Calculated properties

When a Ga atom (bonded to 5 O; 3.76 Å from the defect) at interstitial H (charge -1; as a hydroxyl; nearest metals Ga at 2.4 Å, Ga at 2.5 Å, Ga at 2.5 Å, In at 2.9 Å and Ga at 3.2 Å) in amorphous In-Ga oxide (In:Ga = 1:2) is calculated with LAK on r²SCAN geometries (remark: such values missed their lab check; a learned potential made the glass; metals trap two of the electrons, and in HSE06 such forms are almost never as stable as charge +1), the NQCC C_Q for Ga-71 is -11.9 MHz.